First-principles data

Crystal  Symmetry  Functional  Remark  Result
cubic CrFe12Ge3  Pm-3m  r2SCAN  -  field gradient Vzz (Cr) 0.00 ×10²¹ V/m²; field gradient Vzz (Ge) -0.43 ×10²¹ V/m²; field gradient's asymmetry (Ge) 0.00; quadrupole coupling size (Ge) 2.04 MHz; highest NQR line (Ge) 0.340 MHz
monoclinic Ag2NbF8  C2/m  r2SCAN+rVV10  -  spin polarisation of current -100 %
Cs2VCl4  I4/mmm  r2SCAN+U+rVV10  -  electron effective mass 1.70 electron masses
orthorhombic Rb4BaSi3O9  Ama2  r2SCAN  -  electrons per atom (filled shells, Rb 4p) 6.0; band centre from the valence band top (filled shells, Rb 4p) -9.21 eV; electrons per atom (filled shells, Ba 5p) 5.9; band centre from the valence band top (filled shells, Ba 5p) -10.44 eV; electrons per atom (filled shells, Si 3p) 1.0; band centre from the valence band top (filled shells, Si 3p) -3.92 eV
tetragonal CaPd9Sb2  P4/mmm  r2SCAN  -  quadrupole coupling size (Sb) 15.4 MHz; highest NQR line (Sb) 4.61 MHz
orthorhombic Sc5Si2Te2  Cmce  r2SCAN  -  states at the Fermi level 0.61 per eV per atom
monoclinic LiPr2IrO6  P21/c  r2SCAN  -  electrons per atom (filled shells, Pr 5d) 1.2; band centre from the valence band top (filled shells, Pr 5d) -3.89 eV; electrons per atom (filled shells, Ir 5d) 6.3; band centre from the valence band top (filled shells, Ir 5d) -4.54 eV; electrons per atom (filled shells, O 2p) 4.9; band centre from the valence band top (filled shells, O 2p) -3.42 eV
tetragonal Ba2SrPd2  P4/mbm  r2SCAN  -  interband ε2 (3 eV) 8.1; interband ε2 (5 eV) 3.0
tetragonal Y3Ni2Ru  P4/mmm  r2SCAN  -  width of hyperbolic range 0.00 eV; mean interband ε2 from 800 to 2500 nm 37
cubic Sr2TaWO6  Fm-3m  r2SCAN+U  -  field gradient Vzz (Ta) -0.45 ×10²¹ V/m²; field gradient's asymmetry (Ta) 0.00; quadrupole coupling size (Ta) 34.6 MHz; highest NQR line (Ta) 7.41 MHz; field gradient Vzz (O) 2.29 ×10²¹ V/m²; field gradient's asymmetry (O) 0.16
C12H10BiCl3N2  P-1  r2SCAN+rVV10  -  volume 12.0 Å³ per atom
monoclinic Na3Cr2VO6  C2/m  HSE06  -  sizes of the largest moments within atomic spheres (Cr) 2.47 μB; sizes of the largest moments within atomic spheres (V) 1.53 μB
trigonal CaRhSbO6  P-31c  r2SCAN  -  computed band gap 0.00 eV
KAsO3  P212121  r2SCAN  -  electrons per atom (filled shells, K 3p) 6.0; band centre from the valence band top (filled shells, K 3p) -10.55 eV; electrons per atom (filled shells, As 4s) 0.5; band centre from the valence band top (filled shells, As 4s) -7.96 eV; electrons per atom (filled shells, As 4p) 1.3; band centre from the valence band top (filled shells, As 4p) -4.23 eV
rhombohedral LiAuF6  R-3  r2SCAN  -  electron effective mass 9.60 electron masses
cubic TiMnRhIr  F-43m  r2SCAN  -  states at Fermi level with spin-orbit coupling 0.19 per eV per atom; cohesive energy with spin-orbit coupling 5.65 eV/atom
tetragonal SrNi4P3  P4/mmm  r2SCAN  -  interband ε2 (3 eV) 6.0; interband ε2 (5 eV) 8.1
Mg2ZnWO6  R3  r2SCAN  -  cohesive energy with spin-orbit coupling 5.43 eV/atom
monoclinic SrSn2Br6·5H2O  C2/c  r2SCAN+rVV10  -  formation energy -1.19 eV per atom
rhombohedral Pt5Cu3  R-3m  r2SCAN  -  unscreened plasma energy of free electrons 6.71 eV; plasmonic quality −ε1/ε2 at 633 nm 0.95; sunlight absorbed by an opaque piece 24 %; daylight through a 10 nm film 24 %; mean interband ε2 from 800 to 2500 nm 44
tetragonal ScNb2Rh9  P4/mmm  r2SCAN  metallic, and in good metals electrons carry most of the heat  bulk over shear modulus 1.79; longitudinal sound speed 6.23 km/s; transverse sound speed 3.53 km/s; mean sound speed 3.92 km/s; Debye temperature 478 K; minimum lattice thermal conductivity 1.2 W/(m K)
orthorhombic Sr3In4Pb  Cmcm  r2SCAN  -  states at the Fermi level 0.19 per eV per atom
triclinic C17H15BrN2O3  P-1  r2SCAN+rVV10  -  volume 10.2 Å³ per atom
triclinic NiGa2Te4  P1  HSE06  -  computed band gap 0.74 eV